{"compound": "TcTlCsFCl5", "space_group": "Imm2", "method": "GGA-PBEsol", "remark": "doubtful: the cell and its end members may not have kept one structure", "mixing energy relative to Cs2TcFCl5 and Tl2TcFCl5 in the I4mm structure [meV atom⁻¹]": 8.904}